Simulation summary

Task: estimate the r2SCAN ΔSCF on r2SCAN+rVV10 geometries result for a surface Rh atom (bonded to H and 9 Rh; level with the adsorbate-free surface's top heavy atom; one of 3 alike) beside reacted HCl (split into Cl (on Rh) and H (on Rh)) on bare Rh(111) (coverage 1.01 per nm²) (remark: other products may be lower).
Answer: core-level Rh 3d5/2 binding energy (from the Fermi level, calibrated to one measured line) 306.80 eV, core-level Rh 3d5/2 binding-energy shift (relative to the substrate's own line) -0.42 eV, initial-state part of the Rh 3d5/2 shift (relative to the substrate's own line) -0.46 eV and final-state (screening) part of the Rh 3d5/2 shift (relative to the substrate's own line) 0.04 eV